When Cs1 Cu2 Na2 P2 Rb1 in Pm is calculated with MACE-MPA-0 (machine-learned potential), the formation energy is -0.32 eV per atom.
When Mo2 Ta2 W1 in Fmm2 is calculated with r2SCAN+SOC, the formation energy is -0.09 eV per atom.
When Sc2 Se1 in P6_3/mmc is calculated with LDA (remark: doubtful: it includes the strain energy of another functional's geometry), the formation energy is -1.05 eV per atom.
When Ba1 Ge2 Mg2 in I4/mmm is calculated with PET-OMat-S (machine-learned potential), the formation energy is -0.48 eV per atom.
When In3Ga5Se4S4 in Pm is calculated with r²SCAN (remark: doubtful: it includes the strain energy of another functional's geometry), the formation energy is -0.71 eV per atom.
We ran GGA-PBEsol on Bi1 La1 O3 in R3c and found that its formation energy is -2.38 eV per atom.
When V4CoNi4 in I4/mmm is calculated with r²SCAN, the formation energy is -0.09 eV per atom.
We ran SevenNet-0 (machine-learned potential) on Co5 V1 in C2/m and found that its formation energy is -0.12 eV per atom.
When Zr4Zn6AlSn5 in Fmmm is calculated with r²SCAN, the formation energy is -0.27 eV per atom.
We ran MACE-MPA-0 (machine-learned potential) on Co1 Ir7 Ru4 in C2 and found that its formation energy is 0.00 eV per atom.
When C1 Sb1 Ti2 in P6_3/mmc is calculated with MACE-MPA-0 (machine-learned potential), the formation energy is -0.75 eV per atom.
We ran r2SCAN+rVV10+SOC on Br2 I2 In2 Sn1 in C2/m (remark: doubtful: it includes the strain energy of another functional's geometry) and found that its formation energy is -0.80 eV per atom.
When RbCuCl3 in I4/mcm is calculated with r²SCAN, the formation energy is -1.36 eV per atom.
When ilmenite-type magnesium metagermanate in R-3 is calculated with SCAN (remark: doubtful: it includes the strain energy of another functional's geometry), the formation energy is -2.41 eV per atom. Measurements on MgGeO3 (phase not stated) find a formation enthalpy of -1208.3 kJ/mol (298 K).
We ran vdW-DF-cx on alpha-nickel molybdate (remark: doubtful: it includes the strain energy of another functional's geometry) and found that its formation energy is -1.75 eV per atom. Measurements on it find a formation enthalpy of -251.3 kcal/mol, or -1.816 eV/atom (298 K).
We ran r2SCAN+D3(BJ) on Bi2Sb4STe8 in Cm and found that its formation energy is -0.19 eV per atom.
We ran GGA-PBEsol on Co1 Fe6 Ni5 Pt2 in Amm2 and found that its formation energy is 0.00 eV per atom.
When Co1 Mg4 Rh3 Si2 in Amm2 is calculated with MACE-MPA-0 (machine-learned potential), the formation energy is -0.54 eV per atom.
We ran TM on Ni1 Pb1 Th1 in F-43m (remark: doubtful: it includes the strain energy of another functional's geometry) and found that its formation energy is -0.46 eV per atom.
We ran PET-OMat-S (machine-learned potential) on As1 Fe2 Ni10 P1 in I4/mmm and found that its formation energy is -0.17 eV per atom.
When Mg2NiO4 in Cmmm is calculated with TPSS (remark: doubtful: it includes the strain energy of another functional's geometry), the formation energy is -1.98 eV per atom.
When Ge2 In1 La6 in P-62m is calculated with r²SCAN, the formation energy is -0.64 eV per atom.
We ran HSE06 on Co1 Fe6 Ni1 Pd8 in Cmmm (remark: doubtful: it includes the strain energy of another functional's geometry) and found that its formation energy is -0.33 eV per atom.
When Hf5 In2 in C2/m is calculated with GGA-PBEsol, the formation energy is -0.14 eV per atom.